Relaxed structures from a DFT study of these cases:
- (cyclopentadienyl)tris(dimethylamido)hafnium adsorbed on a full inhibitor layer of isopropanol (bound by iPrOH → C3H7O* + ½ H2; 3.4 per nm²) on bare Cu(111)
- the reaction HfCp(NMe2)3 → C11H22HfN3* + H* (by C-H scission; HfCp(NMe2)3 = (cyclopentadienyl)tris(dimethylamido)hafnium) at a full inhibitor layer of isopropanol (bound by iPrOH → C3H7O* + ½ H2; 3.4 per nm²) on bare Cu(111)
- the reaction [C3H7O]* + HfCp(NMe2)3 → NMe2* + [C3H7O]Hf(C5H5)(NMe2)2 (HfCp(NMe2)3 = (cyclopentadienyl)tris(dimethylamido)hafnium) at a full inhibitor layer of isopropanol (bound by iPrOH → C3H7O* + ½ H2; 3.4 per nm²) on bare Cu(111)
- the reaction HfCp(NMe2)3 → Hf(C5H5)(NMe2)2* + NMe2* (HfCp(NMe2)3 = (cyclopentadienyl)tris(dimethylamido)hafnium) at a full inhibitor layer of isopropanol (bound by iPrOH → C3H7O* + ½ H2; 3.4 per nm²) on bare Cu(111)
- (cyclopentadienyl)tris(dimethylamido)hafnium adsorbed on a full inhibitor layer of isopropanol (bound by iPrOH → C3H7O* + ½ H2; 3.4 per nm²), less one molecule per cell, on bare Cu(111)
- the reaction [C3H7O]* + HfCp(NMe2)3 → NMe2* + [C3H7O]Hf(C5H5)(NMe2)2 (HfCp(NMe2)3 = (cyclopentadienyl)tris(dimethylamido)hafnium) at a full inhibitor layer of isopropanol (bound by iPrOH → C3H7O* + ½ H2; 3.4 per nm²), less one molecule per cell, on bare Cu(111)
- the reaction HfCp(NMe2)3 → Hf(C5H5)(NMe2)2* + NMe2* (HfCp(NMe2)3 = (cyclopentadienyl)tris(dimethylamido)hafnium) at a full inhibitor layer of isopropanol (bound by iPrOH → C3H7O* + ½ H2; 3.4 per nm²), less one molecule per cell, on bare Cu(111)

They can include metastable forms and reference structures, such as a clean host or a free molecule. Learned potentials proposed many of the starting structures, and made any amorphous part.

A slab (C26Cu108H58HfN3O5), relaxed in r2SCAN+rVV10 with the first 54 atoms held:
201
Lattice="13.0813 0 0 -6.5407 11.3288 0 0 0 30" pbc="T T F"
Cu 2.907 0 6
Cu 7.267 0 6
Cu 11.628 0 6
Cu 0.727 1.259 6
Cu 5.087 1.259 6
Cu 9.448 1.259 6
Cu -1.454 2.518 6
Cu 2.907 2.518 6
Cu 7.267 2.518 6
Cu 0.727 3.776 6
Cu 5.087 3.776 6
Cu 9.448 3.776 6
Cu -1.454 5.035 6
Cu 2.907 5.035 6
Cu 7.267 5.035 6
Cu -3.634 6.294 6
Cu 0.727 6.294 6
Cu 5.087 6.294 6
Cu -1.454 7.553 6
Cu 2.907 7.553 6
Cu 7.267 7.553 6
Cu -3.634 8.811 6
Cu 0.727 8.811 6
Cu 5.087 8.811 6
Cu -5.814 10.07 6
Cu -1.453 10.07 6
Cu 2.907 10.07 6
Cu 1.454 0 8.056
Cu 5.814 0 8.056
Cu 10.174 0 8.056
Cu -0.727 1.259 8.056
Cu 3.634 1.259 8.056
Cu 7.994 1.259 8.056
Cu 1.454 2.518 8.056
Cu 5.814 2.518 8.056
Cu 10.174 2.518 8.056
Cu -0.727 3.776 8.056
Cu 3.634 3.776 8.056
Cu 7.994 3.776 8.056
Cu -2.907 5.035 8.056
Cu 1.454 5.035 8.056
Cu 5.814 5.035 8.056
Cu -0.727 6.294 8.056
Cu 3.634 6.294 8.056
Cu 7.994 6.294 8.056
Cu -2.907 7.553 8.056
Cu 1.454 7.553 8.056
Cu 5.814 7.553 8.056
Cu -5.087 8.811 8.056
Cu -0.727 8.811 8.056
Cu 3.634 8.811 8.056
Cu -2.907 10.07 8.056
Cu 1.454 10.07 8.056
Cu 5.814 10.07 8.056
Cu 6.531 1.244 10.105
Cu 10.905 1.223 10.099
Cu 2.186 1.263 10.103
Cu -0.015 2.497 10.06
Cu 4.362 2.499 10.147
Cu 8.719 2.511 10.073
Cu -2.175 3.792 10.116
Cu 2.187 3.765 10.091
Cu -0.013 5.034 10.115
Cu 4.343 5.009 10.091
Cu 8.709 5.026 10.112
Cu -2.197 6.268 10.117
Cu 2.146 6.261 10.149
Cu 6.538 6.274 10.096
Cu 0.01 7.521 10.095
Cu 8.715 7.529 10.082
Cu 4.352 7.553 10.104
Cu -2.171 8.824 10.084
Cu 2.178 8.8 10.07
Cu 6.53 8.792 10.131
Cu -4.391 10.059 10.092
Cu -0.006 10.067 10.105
Cu 4.364 10.055 10.102
Cu -2.172 11.325 10.099
Cu 2.159 11.32 10.109
Cu 6.522 11.301 10.092
Cu 6.519 3.784 10.158
Cu 0.706 3.695 12.03
Cu -1.467 7.584 12.047
Cu 0.708 1.242 12.089
Cu 9.453 1.254 12.117
Cu 7.303 2.513 12.11
Cu 11.616 2.486 12.099
Cu 9.468 3.733 12.113
Cu 2.861 5.068 12.148
Cu 5.052 6.282 12.069
Cu 2.865 7.54 12.129
Cu 7.246 7.56 12.108
Cu -3.624 8.82 12.069
Cu 0.746 8.767 12.084
Cu 2.882 10.041 12.095
Cu -3.653 11.312 12.095
Cu 11.586 0.025 12.181
Cu 5.081 1.269 12.174
Cu 2.856 2.428 12.194
Cu 5.125 3.764 12.229
Cu -1.467 5.004 12.249
Cu 7.248 4.97 12.215
Cu -3.563 6.291 12.155
Cu 5.01 8.727 12.191
Cu -1.478 10.009 12.171
Cu -5.746 10.067 12.17
Cu 0.807 11.323 12.179
Cu 0.702 6.254 12.317
O 3.509 3.78 13.524
O 8.044 6.348 13.5
O 5.836 10.005 13.503
O -0.691 11.278 13.518
N -0.436 5.595 13.861
H 0.375 3.651 14.185
H -1.27 7.525 14.178
H -4.886 8.742 14.561
C -0.104 4.473 14.737
C -0.954 6.635 14.743
H 9.686 1.508 14.778
H 9.547 3.949 14.753
H 2.344 5.79 14.822
H 5.945 7.291 14.798
H -0.406 0.911 14.874
C 3.255 3.833 14.935
C 7.989 6.62 14.902
H -3.378 7.913 14.945
H 0.446 9.292 14.904
C 5.815 10.11 14.931
H 1.492 10.719 14.94
H 3.8 10.849 14.938
C -0.615 11.17 14.944
H 7.469 2.751 14.967
H -5.467 11.286 15.015
H 2.303 3.315 15.109
H 6.14 5.564 15.075
H 3.927 9.097 15.125
H -2.076 9.611 15.122
H -2.769 11.234 15.107
H -1.011 4.074 15.207
H 4.062 5.812 15.209
C -4.44 7.959 15.184
C 0.033 0.027 15.346
H 6.099 0.852 15.333
H 4.378 2.05 15.299
H -1.807 6.27 15.333
C 6.541 6.545 15.335
H 6.345 9.241 15.332
C 0.562 10.295 15.329
C 3.129 5.276 15.384
H 8.566 5.842 15.415
C 4.379 10.053 15.408
H 11.151 2.194 15.48
H 5.316 3.539 15.455
H 0.571 4.789 15.545
H -0.176 6.958 15.451
C -1.931 10.635 15.473
C 10.079 2.074 15.628
C 4.348 3.079 15.656
C 9.375 3.41 15.707
C 7.883 3.198 15.877
H 7.372 4.142 16.059
H -4.548 8.247 16.234
H 0.015 0.157 16.431
H 6.42 6.701 16.411
H 0.644 10.207 16.416
H 9.912 1.502 16.547
H 2.89 5.329 16.451
H 4.316 10.166 16.494
H -1.945 10.635 16.566
H 7.685 2.526 16.718
H 4.178 3.07 16.737
O 9.908 4.189 16.747
H -1.088 8.027 17.122
H -0.674 3.365 17.393
H -2.74 7.676 17.622
H 0.726 6.541 17.798
C -1.696 7.622 17.944
H -0.863 1.722 18.018
C -0.65 2.762 18.307
N -1.314 6.269 18.28
H 8.028 6.859 18.391
H 7.236 4.298 18.461
Hf -2.709 4.777 18.535
C 0.087 6.215 18.635
H 0.379 2.799 18.695
H -1.574 8.311 18.799
H 0.383 5.203 18.911
C 8.348 6.117 19.109
C 7.922 4.765 19.15
N -1.609 3.247 19.29
H 0.319 6.876 19.487
C 8.581 4.136 20.226
C 9.255 6.325 20.175
H 11.315 1.383 20.267
H -3.316 7.248 20.404
C 11.528 2.441 20.485
H 8.486 3.097 20.504
H -0.556 2.477 20.946
C 9.41 5.099 20.857
H 10.806 2.784 21.225
H 10.053 4.929 21.707

A slab (C14Cu108H34NO4), relaxed in r2SCAN+rVV10 with the first 54 atoms held:
161
Lattice="13.0813 0 0 -6.5407 11.3288 0 0 0 30" pbc="T T F"
Cu 2.907 0 6
Cu 7.267 0 6
Cu 11.628 0 6
Cu 0.727 1.259 6
Cu 5.087 1.259 6
Cu 9.448 1.259 6
Cu -1.454 2.518 6
Cu 2.907 2.518 6
Cu 7.267 2.518 6
Cu 0.727 3.776 6
Cu 5.087 3.776 6
Cu 9.448 3.776 6
Cu -1.454 5.035 6
Cu 2.907 5.035 6
Cu 7.267 5.035 6
Cu -3.634 6.294 6
Cu 0.727 6.294 6
Cu 5.087 6.294 6
Cu -1.454 7.553 6
Cu 2.907 7.553 6
Cu 7.267 7.553 6
Cu -3.634 8.811 6
Cu 0.727 8.811 6
Cu 5.087 8.811 6
Cu -5.814 10.07 6
Cu -1.453 10.07 6
Cu 2.907 10.07 6
Cu 1.454 0 8.056
Cu 5.814 0 8.056
Cu 10.174 0 8.056
Cu -0.727 1.259 8.056
Cu 3.634 1.259 8.056
Cu 7.994 1.259 8.056
Cu 1.454 2.518 8.056
Cu 5.814 2.518 8.056
Cu 10.174 2.518 8.056
Cu -0.727 3.776 8.056
Cu 3.634 3.776 8.056
Cu 7.994 3.776 8.056
Cu -2.907 5.035 8.056
Cu 1.454 5.035 8.056
Cu 5.814 5.035 8.056
Cu -0.727 6.294 8.056
Cu 3.634 6.294 8.056
Cu 7.994 6.294 8.056
Cu -2.907 7.553 8.056
Cu 1.454 7.553 8.056
Cu 5.814 7.553 8.056
Cu -5.087 8.811 8.056
Cu -0.727 8.811 8.056
Cu 3.634 8.811 8.056
Cu -2.907 10.07 8.056
Cu 1.454 10.07 8.056
Cu 5.814 10.07 8.056
Cu 6.529 1.24 10.105
Cu 10.902 1.223 10.097
Cu 2.184 1.255 10.101
Cu -0.018 2.493 10.06
Cu 4.36 2.493 10.142
Cu 8.719 2.506 10.071
Cu -2.174 3.789 10.118
Cu 2.188 3.762 10.092
Cu -0.012 5.032 10.12
Cu 4.343 5.008 10.089
Cu 8.709 5.017 10.11
Cu -2.196 6.26 10.12
Cu 6.541 6.271 10.106
Cu 0.008 7.516 10.096
Cu 8.709 7.522 10.087
Cu 4.35 7.551 10.105
Cu -2.175 8.817 10.085
Cu 2.175 8.796 10.069
Cu 6.529 8.787 10.146
Cu -4.395 10.051 10.096
Cu -0.008 10.062 10.105
Cu 4.363 10.051 10.102
Cu -2.175 11.318 10.1
Cu 2.159 11.318 10.109
Cu 6.521 11.294 10.093
Cu 6.523 3.779 10.153
Cu 2.146 6.259 10.151
Cu 0.71 3.691 12.025
Cu -1.469 7.572 12.049
Cu 0.708 1.238 12.086
Cu 9.448 1.256 12.121
Cu 7.304 2.51 12.11
Cu 11.613 2.487 12.105
Cu 9.471 3.727 12.116
Cu 2.865 5.07 12.146
Cu -3.569 6.278 12.143
Cu 5.054 6.289 12.072
Cu 2.869 7.541 12.132
Cu 7.242 7.566 12.141
Cu -3.628 8.812 12.076
Cu 0.743 8.759 12.086
Cu 2.877 10.038 12.09
Cu -3.658 11.302 12.096
Cu 11.579 0.033 12.164
Cu 5.082 1.259 12.171
Cu 2.858 2.414 12.189
Cu 5.127 3.762 12.201
Cu 7.252 4.964 12.218
Cu 5.011 8.736 12.205
Cu -1.482 9.999 12.17
Cu -5.753 10.067 12.191
Cu 0.803 11.319 12.17
Cu -1.456 4.995 12.274
Cu 0.706 6.256 12.329
O 3.535 3.766 13.498
O 8.048 6.332 13.501
O 5.8 10.064 13.509
O -0.683 11.261 13.512
N -0.383 5.549 13.887
H 0.563 3.654 14.146
H -1.252 7.445 14.247
C 0.026 4.422 14.723
H -3.322 7.939 14.666
C -0.928 6.552 14.795
H 0.35 9.185 14.829
H -0.496 1.028 14.889
C 3.456 3.843 14.926
H 2.529 5.791 14.912
C 8.193 6.491 14.915
H -4.923 8.644 14.876
C 5.734 10.228 14.929
H 1.495 10.532 14.876
C -0.573 11.129 14.933
H 3.793 11.148 14.91
H 0.999 0.082 14.976
H 4.286 5.826 14.999
H 3.755 9.379 15.029
H 5.568 3.478 15.146
H -2.13 9.669 15.143
H 3.825 0.004 15.155
H 4.557 2.037 15.2
H 2.526 3.341 15.225
H -0.844 3.926 15.18
H 6.151 7.085 15.163
C -4.263 7.838 15.21
C -0.033 0.14 15.334
H 6.226 0.792 15.325
H 8.862 5.689 15.26
C 0.547 10.166 15.273
C 3.399 5.297 15.352
H 6.43 5.35 15.366
H -1.793 6.163 15.354
H 6.209 9.346 15.378
C 4.282 10.278 15.361
C 4.621 3.077 15.515
H 0.688 4.754 15.535
H -0.171 6.872 15.527
C -1.908 10.679 15.494
C 6.839 6.338 15.571
H -4.066 7.962 16.278
H -0.024 0.255 16.421
H 3.346 5.385 16.44
H 0.642 10.045 16.355
H 4.198 10.354 16.448
H 4.616 3.115 16.607
H -1.893 10.675 16.587
H 6.902 6.474 16.654

A molecule (C12H24HfN2O), relaxed in r2SCAN+rVV10:
40
C12H24HfN2O
C 0.035 0.206 -3.785
C -0.99 0.297 -2.667
C -1.776 1.598 -2.721
O -0.337 0.188 -1.43
H -0.446 0.259 -4.764
H 0.747 1.03 -3.701
H 0.587 -0.732 -3.719
H -1.694 -0.544 -2.766
H -1.095 2.447 -2.625
H -2.316 1.693 -3.665
H -2.499 1.641 -1.904
Hf -0.103 -0.18 0.452
C -2.37 0.552 1.193
C -2.58 -0.71 0.584
C -1.939 -1.686 1.374
C -1.336 -1.029 2.478
C -1.614 0.352 2.372
H -2.723 1.503 0.821
H -3.109 -0.887 -0.34
H -1.898 -2.743 1.164
H -0.764 -1.499 3.264
H -1.284 1.121 3.053
C 2.293 -1.628 -0.268
N 1.15 -1.775 0.622
C 1.209 -3.034 1.321
H 2.331 -2.433 -1.017
H 2.254 -0.677 -0.808
H 3.24 -1.646 0.291
H 1.212 -3.887 0.625
H 2.126 -3.115 1.924
H 0.36 -3.153 1.992
C 2.137 1.294 2.064
N 1.113 1.349 1.048
C 0.772 2.711 0.702
H 1.819 1.778 3.003
H 2.395 0.258 2.29
H 3.054 1.808 1.737
H -0.001 2.734 -0.071
H 1.643 3.256 0.308
H 0.399 3.283 1.569

A slab (C23Cu108H51HfN3O4), relaxed in r2SCAN+rVV10 with the first 54 atoms held:
190
Lattice="13.0813 0 0 -6.5407 11.3288 0 0 0 27.5" pbc="T T F"
Cu 2.907 0 6
Cu 7.267 0 6
Cu 11.628 0 6
Cu 0.727 1.259 6
Cu 5.087 1.259 6
Cu 9.448 1.259 6
Cu -1.454 2.518 6
Cu 2.907 2.518 6
Cu 7.267 2.518 6
Cu 0.727 3.776 6
Cu 5.087 3.776 6
Cu 9.448 3.776 6
Cu -1.454 5.035 6
Cu 2.907 5.035 6
Cu 7.267 5.035 6
Cu -3.634 6.294 6
Cu 0.727 6.294 6
Cu 5.087 6.294 6
Cu -1.454 7.553 6
Cu 2.907 7.553 6
Cu 7.267 7.553 6
Cu -3.634 8.811 6
Cu 0.727 8.811 6
Cu 5.087 8.811 6
Cu -5.814 10.07 6
Cu -1.453 10.07 6
Cu 2.907 10.07 6
Cu 1.454 0 8.055
Cu 5.814 0 8.055
Cu 10.174 0 8.055
Cu -0.727 1.259 8.055
Cu 3.634 1.259 8.055
Cu 7.994 1.259 8.055
Cu 1.454 2.518 8.055
Cu 5.814 2.518 8.055
Cu 10.174 2.518 8.055
Cu -0.727 3.776 8.055
Cu 3.634 3.776 8.055
Cu 7.994 3.776 8.055
Cu -2.907 5.035 8.055
Cu 1.454 5.035 8.055
Cu 5.814 5.035 8.055
Cu -0.727 6.294 8.055
Cu 3.634 6.294 8.055
Cu 7.994 6.294 8.055
Cu -2.907 7.553 8.055
Cu 1.454 7.553 8.055
Cu 5.814 7.553 8.055
Cu -5.087 8.811 8.055
Cu -0.727 8.811 8.055
Cu 3.634 8.811 8.055
Cu -2.907 10.07 8.055
Cu 1.454 10.07 8.055
Cu 5.814 10.07 8.055
Cu 2.17 1.247 10.077
Cu 6.527 1.237 10.112
Cu 10.904 1.226 10.103
Cu 0 2.524 10.113
Cu 4.363 2.486 10.109
Cu 8.71 2.503 10.074
Cu 2.167 3.775 10.107
Cu 6.544 3.781 10.112
Cu 10.893 3.764 10.071
Cu 0.005 5.024 10.105
Cu 4.335 5.019 10.098
Cu 8.707 5.032 10.116
Cu -2.207 6.282 10.102
Cu 2.17 6.271 10.104
Cu 6.543 6.28 10.098
Cu 0.005 7.526 10.102
Cu 8.71 7.531 10.094
Cu 4.367 7.559 10.112
Cu -2.176 8.813 10.095
Cu 2.176 8.8 10.077
Cu 6.535 8.796 10.144
Cu -4.389 10.057 10.11
Cu -0.012 10.07 10.102
Cu 4.366 10.06 10.106
Cu -2.176 11.317 10.102
Cu 2.153 11.317 10.116
Cu 6.523 11.308 10.102
Cu 2.878 0 12.102
Cu 0.73 1.262 12.103
Cu 9.438 1.254 12.123
Cu 2.901 2.482 12.102
Cu 7.28 2.508 12.109
Cu 11.604 2.506 12.119
Cu 9.455 3.725 12.092
Cu 5.078 3.755 12.121
Cu -1.48 5.008 12.086
Cu 5.061 6.267 12.096
Cu -1.457 7.53 12.11
Cu 2.896 7.559 12.105
Cu 7.248 7.561 12.137
Cu -3.63 8.806 12.09
Cu 0.735 8.783 12.097
Cu 2.874 10.051 12.105
Cu 11.579 0.049 12.175
Cu 5.049 1.307 12.194
Cu 0.674 3.7 12.194
Cu 7.221 4.949 12.201
Cu 2.972 5.015 12.174
Cu -3.561 6.278 12.185
Cu 0.68 6.338 12.179
Cu 5.029 8.738 12.204
Cu -1.498 9.981 12.155
Cu -5.754 10.078 12.201
Cu 0.787 11.319 12.204
O 1.459 5.025 13.482
O 8.001 6.282 13.502
O 5.787 10.069 13.517
O -0.779 11.264 13.474
H 9.983 3.845 14.68
H 7.65 3.538 14.786
H -4.801 8.57 14.79
H 12.104 1.03 14.95
C 1.518 5.066 14.912
H -2.031 5.226 14.949
C 7.992 6.44 14.926
H 1.781 7.206 14.917
H -3.302 7.645 14.945
H -0.674 9.021 14.941
C 5.707 10.206 14.941
H -2.869 10.367 14.908
H 3.605 10.67 14.927
C -0.867 11.168 14.905
H 0.683 0.409 14.957
H 3.748 0.811 14.957
H -1.377 3.583 14.97
H 3.197 3.727 15.038
H 3.294 6.283 15.01
H 6.002 7.267 14.984
H 0.869 9.896 15.024
H 1.62 2.918 15.065
H 6.059 5.505 15.1
H 3.96 8.945 15.095
H 9.369 1.522 15.15
H 6.197 0.71 15.305
C -2.248 4.192 15.271
H 0.482 5.115 15.267
C -4.34 7.708 15.287
C -2.324 11.221 15.324
C 12.756 0.246 15.351
C 2.171 3.794 15.418
H 8.526 5.583 15.357
C 2.253 6.319 15.351
C 6.557 6.427 15.416
H 6.364 9.441 15.375
C -0.172 9.901 15.362
C 4.283 9.946 15.393
C 7.649 2.852 15.623
C 8.55 1.775 15.811
H 12.789 0.338 16.44
H 2.241 6.415 16.439
H -4.344 7.878 16.366
H -2.412 11.197 16.413
H 2.199 3.775 16.511
H 6.517 6.492 16.507
H -0.183 9.825 16.452
H 4.199 10.034 16.48
C 6.731 2.848 16.697
N 10.575 4.107 16.688
H 5.925 3.553 16.841
C 8.195 1.11 17.005
H -0.453 3.988 17.195
H -1.12 5.63 17.181
H 8.691 0.25 17.429
C -1.349 4.582 17.431
C 7.07 1.777 17.557
Hf 8.999 3.357 17.759
H 11.09 1.327 17.985
H -3.4 6.267 18.285
H 6.568 1.51 18.477
H -1.519 4.519 18.508
H 8.094 7.033 18.465
N 8.111 4.932 18.711
C 8.745 6.228 18.844
H 6.145 5.676 18.959
C 10.941 1.453 19.063
N 9.988 2.508 19.331
H 6.35 3.951 19.319
C 6.832 4.928 19.386
H 10.618 0.482 19.473
H 11.925 1.68 19.502
H 8.962 6.465 19.897
H 6.943 5.169 20.454
C 9.809 2.718 20.748
H 9.101 3.529 20.926
H 10.759 2.983 21.238
H 9.431 1.816 21.256

A slab (C23Cu108H51HfN3O4), relaxed in r2SCAN+rVV10 with the first 54 atoms held:
190
Lattice="13.0813 0 0 -6.5407 11.3288 0 0 0 27.5" pbc="T T F"
Cu 2.907 0 6
Cu 7.267 0 6
Cu 11.628 0 6
Cu 0.727 1.259 6
Cu 5.087 1.259 6
Cu 9.448 1.259 6
Cu -1.454 2.518 6
Cu 2.907 2.518 6
Cu 7.267 2.518 6
Cu 0.727 3.776 6
Cu 5.087 3.776 6
Cu 9.448 3.776 6
Cu -1.454 5.035 6
Cu 2.907 5.035 6
Cu 7.267 5.035 6
Cu -3.634 6.294 6
Cu 0.727 6.294 6
Cu 5.087 6.294 6
Cu -1.454 7.553 6
Cu 2.907 7.553 6
Cu 7.267 7.553 6
Cu -3.634 8.811 6
Cu 0.727 8.811 6
Cu 5.087 8.811 6
Cu -5.814 10.07 6
Cu -1.453 10.07 6
Cu 2.907 10.07 6
Cu 1.454 0 8.055
Cu 5.814 0 8.055
Cu 10.174 0 8.055
Cu -0.727 1.259 8.055
Cu 3.634 1.259 8.055
Cu 7.994 1.259 8.055
Cu 1.454 2.518 8.055
Cu 5.814 2.518 8.055
Cu 10.174 2.518 8.055
Cu -0.727 3.776 8.055
Cu 3.634 3.776 8.055
Cu 7.994 3.776 8.055
Cu -2.907 5.035 8.055
Cu 1.454 5.035 8.055
Cu 5.814 5.035 8.055
Cu -0.727 6.294 8.055
Cu 3.634 6.294 8.055
Cu 7.994 6.294 8.055
Cu -2.907 7.553 8.055
Cu 1.454 7.553 8.055
Cu 5.814 7.553 8.055
Cu -5.087 8.811 8.055
Cu -0.727 8.811 8.055
Cu 3.634 8.811 8.055
Cu -2.907 10.07 8.055
Cu 1.454 10.07 8.055
Cu 5.814 10.07 8.055
Cu 2.171 1.247 10.073
Cu 6.528 1.238 10.109
Cu 10.905 1.227 10.101
Cu 0.001 2.526 10.111
Cu 4.364 2.486 10.106
Cu 8.712 2.504 10.071
Cu 2.168 3.775 10.104
Cu 6.545 3.782 10.108
Cu 10.894 3.764 10.068
Cu 0.006 5.025 10.104
Cu 4.334 5.019 10.095
Cu 8.707 5.032 10.113
Cu -2.207 6.281 10.099
Cu 2.171 6.271 10.102
Cu 6.544 6.281 10.096
Cu 0.006 7.524 10.1
Cu 8.71 7.531 10.091
Cu 4.368 7.56 10.109
Cu -2.175 8.813 10.092
Cu 2.177 8.801 10.073
Cu 6.537 8.796 10.142
Cu -4.389 10.057 10.107
Cu -0.012 10.069 10.099
Cu 4.367 10.06 10.103
Cu -2.175 11.316 10.099
Cu 2.153 11.318 10.112
Cu 6.524 11.309 10.1
Cu 2.879 0.001 12.098
Cu 0.731 1.264 12.099
Cu 9.439 1.255 12.119
Cu 2.904 2.482 12.098
Cu 7.282 2.511 12.104
Cu 11.606 2.508 12.116
Cu 9.457 3.727 12.089
Cu 5.08 3.756 12.117
Cu -1.479 5.008 12.086
Cu 5.061 6.268 12.092
Cu -1.455 7.53 12.105
Cu 2.898 7.56 12.1
Cu 7.247 7.564 12.136
Cu -3.628 8.807 12.086
Cu 0.737 8.782 12.093
Cu 2.876 10.053 12.099
Cu 11.58 0.051 12.173
Cu 5.052 1.308 12.191
Cu 0.677 3.703 12.194
Cu 2.972 5.015 12.17
Cu 7.224 4.952 12.198
Cu -3.56 6.277 12.18
Cu 0.683 6.337 12.182
Cu 5.03 8.74 12.2
Cu -1.498 9.981 12.152
Cu -5.753 10.08 12.2
Cu 0.789 11.319 12.199
O 1.466 5.025 13.485
O 8.004 6.288 13.494
O 5.788 10.071 13.512
O -0.773 11.263 13.466
H 10.014 3.839 14.704
H 7.689 3.51 14.772
H -4.787 8.56 14.832
H 12.076 1.023 14.944
C 1.542 5.061 14.915
C 8.014 6.426 14.92
H 1.849 7.195 14.942
H -3.283 7.632 14.915
H -0.721 9.016 14.936
C 5.707 10.201 14.937
H -2.875 10.43 14.918
H 3.597 10.634 14.927
C -0.849 11.167 14.899
H 0.663 0.423 14.965
H 3.8 0.871 14.972
H -1.348 3.57 15.01
H 3.189 3.681 15.019
H -1.997 5.216 14.983
H 3.343 6.239 14.971
H 6.028 7.256 15.017
H 0.849 9.844 14.997
H 1.593 2.91 15.064
H 6.083 5.491 15.104
H 3.98 8.914 15.083
H 9.42 1.511 15.184
H 6.246 0.693 15.293
C -2.22 4.182 15.302
H 0.512 5.134 15.284
H 8.552 5.561 15.33
C 2.316 6.292 15.347
C -4.309 7.686 15.29
C -0.187 9.88 15.348
C -2.299 11.265 15.332
C 12.735 0.248 15.351
C 2.17 3.772 15.411
C 6.586 6.408 15.428
H 6.375 9.445 15.368
C 4.286 9.918 15.388
C 7.678 2.827 15.612
C 8.584 1.76 15.824
H 12.758 0.342 16.44
H 2.344 6.372 16.437
H -4.279 7.826 16.373
H -0.186 9.807 16.439
H -2.377 11.24 16.422
H 2.21 3.751 16.503
H 6.561 6.454 16.52
H 4.201 9.996 16.475
C 6.738 2.823 16.668
N 10.59 4.099 16.718
H 5.922 3.52 16.789
C 8.21 1.099 17.016
H -0.437 3.974 17.215
H -1.105 5.616 17.239
H 8.705 0.245 17.455
C 7.068 1.759 17.54
C -1.334 4.562 17.468
Hf 8.982 3.364 17.757
H 11.092 1.36 18.075
H -3.389 6.21 18.401
H 6.55 1.493 18.451
H -1.501 4.474 18.543
H 8.129 7.037 18.501
N 8.044 4.929 18.681
H 6.088 5.732 18.826
C 8.719 6.194 18.896
C 10.909 1.502 19.146
H 6.222 3.996 19.166
C 6.728 4.956 19.277
N 9.937 2.551 19.366
H 10.582 0.535 19.563
H 11.877 1.747 19.612
H 8.876 6.389 19.968
H 6.783 5.177 20.354
C 9.708 2.778 20.774
H 8.987 3.584 20.914
H 9.321 1.879 21.28
H 10.639 3.058 21.291
